Computed values

Pt (space group Fm-3m, #225), surface step with line direction [010] on the (100) plane, unreconstructed, one layer high, from the vicinal (701) surface with terraces 13.7 Å wide | RPBE on rescaled PBEsol geometries (remark: the same calculation in r2SCAN+rVV10 missed its lab check) | step formation energy per period 130 meV | step formation energy per length 32.6 meV/Å